pristine surface of amorphous Al2O3, surface Al atom (bonded to H and 3 O; level with the adsorbate-free surface's top heavy atom) beside reacted SiH4 (split into SiH3 (on O) and H (on Al)), coverage 0.90 × 10¹⁴ cm⁻²; PBEsol ΔSCF on r²SCAN+rVV10 geometries (remark: its lab check passed, but had no case like this; one small patch, and a learned potential made the glass; other products may be lower); Al 2p3/2 chemical shift referenced to the substrate's own Al 2p3/2 line: -0.62 eV